Simulation summary

- Ni2Ge/SiGe(110) interface: r²SCAN interfacial energy 0.50 J/m2
- ScRh on β-Ga2O3(-201): r²SCAN interfacial energy -1.63 J/m2
- crystalline RuW on amorphous HfO2 with 4.5 O/nm² between them: r²SCAN (remark: a learned potential made the glass) work function of the separated electrode 5.419 eV, work per unit area to separate the interface without relaxation 2.647 J/m2
- ZnSiO3(100) (C2/c)/Si(111) (Fd-3m) interface: r2SCAN+rVV10 shortest distance across the interface 1.69 Å
- interface between crystalline W3Tc and amorphous Al2O3: r²SCAN (remark: a learned potential made the glass; this method failed its lab check) effective work function 4.498 eV
- P-43m Cu3TaS4(110) on Pnma Sb2Se3(101): r2SCAN+rVV10 with HSE06 band edges valence band step from Sb2Se3 to Cu3TaS4 0.15 eV, conduction band step from Sb2Se3 to Cu3TaS4 1.65 eV
- I-42d AgGaSe2(110) on P-4m2 AlInP2(100) [zincblende (110)], fit 2: r2SCAN+rVV10 with HSE06 band edges (remark: this method missed its lab check) valence band step from AlInP2 to AgGaSe2 0.09 eV, conduction band step from AlInP2 to AgGaSe2 -0.71 eV
- interface between crystalline V3Sc and amorphous Al2O3: r2SCAN with HSE06 band edges (remark: a learned potential made the glass; doubtful) p-type SBH 4.919 eV